{"compound": "amorphous SiO2 with 4.1 OH per nm²", "system": "etch step (*O)2SiF(OH) + HF(g) + HF(g) → (*O)2SiF2 + HF(g) + H2O(g) (HF replacing OH, with a second HF as the proton's relay), at a site where one Si atom starts bonded to F at 1.59, O at 1.59, O at 1.61, O at 1.63 Å, 1.45 nm² cell", "method": "HSE06-D3(BJ)//r²SCAN+rVV10", "remark": "r2SCAN+rVV10 missed its lab check on barriers; one patch of a glass that a learned potential made; one site of one small amorphous model; the reference surface relaxed to a lower form; the surface is metastable, as it has a lower form", "activation energy from the adsorbed state [eV]": 0.72, "TS energy relative to separated reactants [eV]": -0.23, "E_TS − E_products(ads) [eV]": 0.81, "overall energy barrier, desorption included (largest energy rise from any state to any later state) [eV]": 0.90}
{"compound": "amorphous Si3N4 with 4.3 F and 4.3 NH per nm²", "system": "etch step (*N)SiF3 + H(g) → *N• + SiHF3(g) (H• breaking the last Si-N back bond, from the Si side; once the site has reacted with 2 HF), at a site with one Si that starts bonded to F at 1.57, F at 1.58, F at 1.58 and N at 1.67 Å, whose 1.67 Å bond breaks, 1.16 nm² cell", "method": "rev-vdW-DF2//r²SCAN+rVV10", "remark": "r2SCAN+rVV10 missed its lab check on barriers; its edge-sharing tetrahedra may be unusually reactive; no saddle was found; one patch of a glass that a learned potential made; one site of one small amorphous model; semilocal DFT tends to lower or remove radicals' barriers; the surface is metastable, as it has a lower form", "activation energy from the adsorbed state [eV]": 0.86, "overall activation energy (maximum energy rise from any state to any later state, desorption included) [eV]": 0.86}
{"compound": "Si0.5Ge0.5(100)-(2×1) slab with every dimer atom bonded to a single F", "system": "etch step H(g) → H (on its neighbour Si), with the surface's Ge-Si parted (the first reaction of H• near the Ge-Si back bond of (*Si)2(*SiF)GeF), at a site where one Si atom starts bonded to Si at 2.35, Ge at 2.39, Ge at 2.40, Ge at 2.40 Å, 1.22 nm² cell", "method": "r²SCAN+rVV10", "remark": "this method missed its lab check on barriers; another bond may react more easily; no saddle was found; one random arrangement of the alloy; semilocal DFT tends to lower or remove radicals' barriers", "E_TS − E_IS [eV]": 0.00}
{"compound": "H-capped silicon (100)-(2×1) surface, one H on each atom of the dimers", "system": "reaction MoCl5 → MoCl4* + Cl* (opening one of the surface's Si-Si bonds), 1.18 nm² cell", "method": "HSE06-D3(BJ)//r²SCAN+rVV10", "remark": "r2SCAN+rVV10 missed its lab check on barriers; a lower path may exist", "activation barrier from the adsorbed state [eV]": 0.99, "TS energy relative to separated reactants [eV]": -0.01}
{"compound": "H-covered Ge(001)-2×1", "system": "reaction SiHSiH3(g) + H* → SiH2(SiH3)* (insertion in a surface bond) at a surface Sn atom next to Ge, 2.56 nm² cell", "method": "r²SCAN+rVV10", "remark": "not checked against measurements; no saddle was found", "E_a from the start of the path [eV]": 0.00}
{"compound": "hydrogen-passivated (2×1) reconstruction of the germanium (001) surface, outside the reaction site", "system": "reaction SiH3* + H* → SiH2* + H2(g) (elimination from an adsorbed fragment; the group's H leaves with the other site's H) at the two atoms of one dimer (Ge-SiH3 and Ge-H), 2.56 nm² cell", "method": "HSE06-D3(BJ)//r²SCAN+rVV10", "remark": "not checked against measurements; a spin crossing wasn't calculated", "forward activation energy [eV]": 2.44, "overall activation energy, largest rise from any state to a later one, with desorption included [eV]": 2.44}
{"compound": "a-HfO2 slab with 6.7 surface OH per nm²", "system": "reaction [C4H9S]* + Hf(OtBu)4 → OtBu* + [C4H9S]Hf(OtBu)3 (Hf(OtBu)4 = tetrakis(tert-butoxo)hafnium) at a full inhibitor layer of butanethiol (bound by BuSH + OH* → C4H9S* + H2O; 3.3 per nm²), 1.19 nm² cell", "method": "rev-vdW-DF2//r²SCAN+rVV10", "remark": "not checked against measurements; crowded by its periodic images; from a constrained structure, not a true saddle; one patch of a glass that a learned potential made", "activation barrier from the adsorbed state [eV]": 2.13}
{"compound": "amorphous Si2N2O substrate exposing 1.7 NH2, 3.4 OH and 3.4 NH sites per square nanometer", "system": "reaction N-H* + MoF6 → N-MoF5* + HF, 1.18 nm² cell", "method": "r²SCAN+rVV10", "remark": "this method missed its lab check on barriers; includes a surface proton's move; its edge-sharing tetrahedra may be unusually reactive; one patch of a glass that a learned potential made; the slab has a lower form", "activation barrier from the adsorbed state [eV]": 1.10}
{"compound": "Mo (110), bare", "system": "reaction Ti(NMe2)4 → Ti(NMe2)3* + NMe2* (Ti(NMe2)4 = tetrakis(dimethylamido)titanium), 1.12 nm² cell", "method": "RPBE//r²SCAN+rVV10", "remark": "r2SCAN+rVV10 missed its lab check on barriers", "activation barrier from the adsorbed state [eV]": 0.46, "TS energy relative to separated reactants [eV]": 0.50}
{"compound": "amorphous Al2O3 film surface carrying 7.2 fluorine atoms per nm²", "system": "ligand transfer F* + SnCl4 → Cl* + SnFCl3, which hands Cl to a top Al atom (originally bonded to 2 O and 2 F), 1.11 nm² cell", "method": "ωB97M-V//r²SCAN+rVV10", "remark": "r2SCAN+rVV10 missed its lab check on barriers; a higher saddle may lie on the way; a lower path may exist; one patch of a glass that a learned potential made; the surface is metastable, as it has a lower form", "activation energy from the adsorbed state [eV]": 0.81, "TS energy relative to separated reactants [eV]": 0.03, "E_TS − E_products(ads) [eV]": 0.62, "overall energy barrier, desorption included (largest energy rise from any state to any later state) [eV]": 1.34}
{"compound": "bare germanium (001) wafer surface, 2×1 reconstructed", "system": "reaction Si2H6(g) → Si2H5* + H* (dissociative adsorption; Si2H5 goes to the Ge atom and H to the Ga atom) at the two atoms of one dimer (bare Ge and bare Ga), 2.56 nm² cell", "method": "rev-vdW-DF2//r²SCAN+rVV10", "remark": "r2SCAN+rVV10 missed its lab check on barriers", "activation energy from the adsorbed state [eV]": 0.72, "transition state energy with respect to the isolated reactants [eV]": 0.26, "reverse activation energy [eV]": 1.16, "effective energy barrier (largest climb from any state to any later state on the path) [eV]": 0.72}
{"compound": "clean (100)-oriented TiN surface", "system": "reaction CoCp(CO)2 → Co(CO)2* + C5H5* (CoCp(CO)2 = dicarbonyl(cyclopentadienyl)cobalt), 1.16 nm² cell", "method": "optB88-vdW//r²SCAN+rVV10", "remark": "r2SCAN+rVV10 missed its lab check on barriers; a higher saddle may lie on the way; a lower path may exist; the adsorbed molecule has a nearly broken bond; the saddle may be that of another motion", "activation barrier from the adsorbed state [eV]": 1.10}
{"compound": "amorphous SiO_x (x = 1.5) in a supercell of composition Si44O66", "system": "reaction Si-Si + NH3 → Si-NH2 + H-Si of one molecule with one Si-Si bond, mean over 3 typical bonds", "method": "rev-vdW-DF2 on r²SCAN+rVV10 geometries", "remark": "barely checked against measurements; the glass is a bond-switching model; probably about 0.2 eV too low, to judge by coupled cluster on molecules; many such bonds gave no path; at some sites it includes the molecule's move from another atom, where it may react more easily", "transition-state energy above the molecule's lowest state beside the bond [eV]": 2.98}
{"compound": "clean (101) surface of anatase TiO2", "system": "etch step CH3Cl(g) → CH3 (on 1 O) + Cl (on 1 Ti) (CH3Cl breaking its C-Cl bond), 1.16 nm² cell", "method": "r²SCAN+rVV10", "remark": "not checked against measurements", "activation energy from the adsorbed state [eV]": 1.53, "TS energy relative to separated reactants [eV]": 0.91, "reverse activation energy [eV]": 1.73, "overall activation barrier (maximum energy increase from any state to a subsequent one) [eV]": 1.53}
{"compound": "amorphous InGaZnO4 with an areal OH density of 6.9 groups/nm²", "system": "reaction O-In(acac)2* + H2O → O-In(OH)(acac)* + Hacac (co-reactant's ligand exchange; following O-H* + In(acac)3 → O-In(acac)2* + Hacac; the grafted In is bonded to two O of the surface), 1.16 nm² cell", "method": "RPBE//r²SCAN+rVV10", "remark": "r2SCAN+rVV10 missed its lab check on barriers; a higher saddle may lie on the way; one patch of a glass that a learned potential made", "activation energy from the adsorbed state [eV]": 1.05, "transition state energy with respect to the isolated reactants [eV]": 0.40, "reverse barrier from an intermediate [eV]": 0.36, "overall activation energy, largest rise from any state to a later one, with desorption included [eV]": 1.26}